rhombohedral Bi10Se3 [R-3m, rhombohedral]
functional: r²SCAN+D4
magnetic moment: 0.00 μB per atom

PbCuAsS3 [Pmn21]
functional: r²SCAN+rVV10
formation enthalpy: -0.40 eV per atom

tetragonal FeMn6Rh [P4/mmm, tetragonal]
functional: r2SCAN
max. atomic moment: 3.85 μB
net magnetization: 0.95 T
Fermi-level spin polarization magnitude: 61 %
energy change from FM to the most stable non-FM ordering: -238 meV per magnetic atom

rhombohedral Rh3Sr2Zn [R-3m, rhombohedral]
functional: G0W0@r²SCAN
G0W0 electron lifetime at 2 eV: 6.3 fs
electron inelastic mean free path λ at 2 eV in the G0W0 approximation: 3.4 nm
electron inelastic mean free path λ at 5 eV in the G0W0 approximation: 0.8 nm
hot-hole lifetime at 2 eV (G0W0): 2.1 fs
inelastic scattering length of holes at 2 eV in the G0W0 approximation: 0.47 nm

rhombohedral O6Sb3Sr [R-3, rhombohedral], wavelength: 633, thickness: 10
functional: PBEsol
power reflection coefficient at 633 nm: 16 %
LSPR quality factor −ε′/ε″ (λ = 633 nm): 0.00
CIELAB lightness: 52
a* value: -2
b* component in CIE L*a*b* color space: -9.5
chroma in the L*a*b* color space: 10

tetragonal BeSe2Zn [I-42d, tetragonal]
functional: HSE06
absolute Raman efficiency of the dominant line above 50 cm⁻¹ at the HSE06 level: 186.9 10⁻⁹ per cm and steradian
sum of HSE06 scattering efficiencies of all Raman peaks above 50 cm⁻¹ excluding longitudinal optical phonons: 486.5 10⁻⁹ per cm and steradian
integrated intensity of the strongest Raman mode normalized to the total spectral area, calculated with HSE06: 38 %
highest zone-centre vibrational wavenumber from HSE06, excluding the LO shift: 520 cm-1

monoclinic C3Nb2Zr2(201) [C2/m, monoclinic]
functional: r²SCAN+rVV10
work function: 3.57 eV

rhombohedral NbNi2Sn2Y [R3m, rhombohedral]
functional: perturbation theory (r²SCAN)
optical dielectric constant (AMSET input): 21.6

Li2FeScSi4O12 [C2], (100) surface
functional: r²SCAN+U
specific surface energy: 1.28 J/m²

monoclinic HfSSe [P2_1/m, monoclinic]
functional: HSE06+D3
volume: 22.6 A^3/atom

tetragonal As4BeGe2Mg [I-4, tetragonal]
functional: B3LYP, of the electrons alone, at long wavelengths
refractive index anisotropy (Δn): 0.085
n: 3.268

rhombohedral Ca4O6Zr [R-3c, rhombohedral]
functional: r2SCAN
incompressibility: 96 GPa

RbAgO [I4/mmm]
functional: DD-r²SCANH with spin-orbit coupling
theoretical bandgap: 3.97 eV

CoNi8 [I4/mmm]
functional: r2SCAN
volume: 10.5 A^3/atom

Ba3Ta4O12 [Im-3m]
functional: r2SCAN
shear modulus G: 120 GPa
Young's modulus E: 301 GPa

rhombohedral Mg3MoO6 [R-3, rhombohedral], wavelength: 850, thickness: 1000, diameter: 20, bias: 1, gap: HSE06, bands: hse06
functional: HSE06, with r²SCAN's spin-orbit correction
theoretical absorber energy bandgap (Eg) in the photodiode: 3.81 eV

orthorhombic B3Cr2 [Cmcm, orthorhombic]
functional: LDA
ρ_calc: 6.07 g/cm3
signed distance to the hull of all other phases (positive above): 30 meV/atom
N(EF): 0.63 per eV per atom
observed: density = 5.6 g/cm³ (orthorhombic)

rhombohedral CuFeO3 [R-3, rhombohedral]
functional: Boltzmann equation in r²SCAN+U
κC/(κP + κC) at T = 300 K (r2SCAN+U phonon BTE): 2.00 %
mean relative phonon linewidth at 300 K (BTE, r2SCAN+U): 1.40 %

monoclinic AgBiPd3 [P2_1/m, monoclinic]
functional: r²SCAN+rVV10
incompressibility: 140 GPa

hexagonal CaOSeZn [P6_3mc, hexagonal]
functional: r2SCAN
dh: 3.0 pC/N
minimum principal strain per unit electric field along the polar axis: -5.4 pC/N
largest shear piezoelectric strain constant: 17.0 pC/N
maximum thickness-shear electromechanical coupling coefficient k²: 8.5 %

triclinic KSb2Se4 [P-1, triclinic]
functional: r²SCAN+rVV10
formation enthalpy: -0.57 eV per atom

NbI2Cl2 [Immm]
functional: Boltzmann equation in r²SCAN+rVV10
off-diagonal fraction κOD/κL at 300 K (BTE, r2SCAN): 3.54 %
κL anisotropy (max/min) at 300 K from the r²SCAN phonon BTE: 5.10
lowest directional κL at 300 K (r2SCAN, phonon BTE): 0.83 W/m·K
r2SCAN BTE mode-averaged phonon linewidth normalized by frequency at 300 K: 1.89 %
average lattice thermal conductivity at 300 K (r2SCAN+rVV10): 2.01 W/m·K

triclinic BiO4Pd2 [P-1, triclinic]
functional: r2SCAN
formation enthalpy: -0.86 eV per atom

orthorhombic Ca2CeO4 [Pbam, orthorhombic]
functional: r2SCAN
volume: 14.5 A^3/atom